Simulation summary

Q: What does r2SCAN give for Pb5SnS2Te4 (space group Pm) (-2.4% biaxial strain in the (100) plane)?
A: The lowest q = 0 optical phonon frequency ν_opt (minus sign if imaginary) is 30.71 cm^-1.